{"compound": "surface obtained by adding 1.2 Cl atoms per nm² to bare W(110)", "system": "recoil ejection of WCl from the surface, kick along the outward normal to the group WCl as a whole with ligands that it shared with its neighbours, which has 10 W-W and 2 Cl-W bonds to the surface and whose W lies 1.91 Å below the highest atom, 0.85 nm² cell at 0 K, one trajectory after a recoil of 11.95 eV", "method": "r2SCAN molecular dynamics", "WCl kinetic energy perpendicular to the surface at 16.49 fs [eV]": 10.61, "WCl kinetic energy perpendicular to the surface at 34.4 fs [eV]": 8.72, "WCl kinetic energy perpendicular to the surface at 53.82 fs [eV]": 6.80, "WCl kinetic energy perpendicular to the surface at 74.73 fs [eV]": 5.07, "WCl kinetic energy perpendicular to the surface at 100.56 fs [eV]": 3.45, "WCl kinetic energy perpendicular to the surface at 135.76 fs [eV]": 1.94}